Task: estimate the DFT-r2SCAN result for Hf1 Sn1 Zr1 in I4mm (fixed HfNbSn cell).
Answer: mean NN distance 2.975 Å and average Zr-site bond length (10 nearest neighbors) 3.018 Å

Task: estimate the rVV10 result for Mo2 S4 Te2 W1 in Cm (uniaxial [010] strain of +2%, laterally clamped).
Answer: mean NN distance 2.502 Å, d_min(S–first shell) 2.415 Å and d_max from S to its first coordination shell 2.471 Å

Task: estimate the DFT-r2SCAN result for Ag1 Al1 Se4 Si1 in I4̄ (uniaxial [001] strain of +2%, laterally clamped).
Answer: mean NN distance 2.368 Å, d_min(Si–first shell) 2.297 Å and d_max from Si to its first coordination shell 2.297 Å

Q: What does DFT-r2SCAN give for As3 Ga4 N1 in Amm2 (fixed Al₄NAs₃ cell)?
A: The mean NN distance is 2.199 Å and the mean distance between the Ga site and its first-shell neighbors is 2.221 Å.

Task: estimate the DFT-HSE06 result for F4 La2 Se2 Sr1 in I4/mmm (fixed SrLa₂S₂F₄ cell).
Answer: mean NN distance 2.606 Å and average Se-site bond length (9 nearest neighbors) 3.114 Å

Q: What does DFT-r2SCAN give for B3 magnesium telluride (uniaxial [001] strain of -3.6%, laterally clamped)?
A: The mean NN distance is 2.765 Å, the d_min(Mg–first shell) is 2.765 Å and the d_max from Mg to its first coordination shell is 2.765 Å.

Q: What does DFT-r2SCAN give for As1 Au1 Cs2 in Cmcm (biaxially strained by +1.5% in the (001) plane, cell otherwise fixed)?
A: The mean NN distance is 3.114 Å, the d_min(Au–first shell) is 2.506 Å and the d_max from Au to its first coordination shell is 2.506 Å.

Q: What does DFT-r2SCAN give for Au2In2B in Immm (on the lattice of Ir2In2B)?
A: The mean NN distance is 2.447 Å and the average Au-site bond length (2 nearest neighbors) is 2.193 Å.

Q: What does DFT-HSE06 give for La1 O6 Sr2 Ta1 in C2/m (fixed Ba₂LaTaO₆ cell)?
A: The mean NN distance is 2.176 Å and the average Sr-site bond length (5 nearest neighbors) is 2.642 Å.

Task: estimate the DFT-HSE06 result for BaBi2Al2O7 in R32 (+1.5% biaxial strain in the (0001) plane, other dimensions held).
Answer: mean NN distance 1.900 Å, d_min(Bi–first shell) 2.064 Å and d_max from Bi to its first coordination shell 2.064 Å

Task: estimate the DFT-r2SCAN result for ordered SnS₀.₂₅Se₀.₂₅Te₀.₅ in Pmm2 (fixed Pb₄SSeTe₂ cell).
Answer: mean NN distance 2.924 Å and average Sn-site bond length (6 nearest neighbors) 3.174 Å

Q: What does DFT-r2SCAN give for Be3 Hg1 S2 Se2 in Pmm2 (biaxially strained by +1.6% in the (001) plane, cell otherwise fixed)?
A: The mean NN distance is 2.246 Å, the d_min(Se–first shell) is 2.248 Å and the d_max from Se to its first coordination shell is 2.272 Å.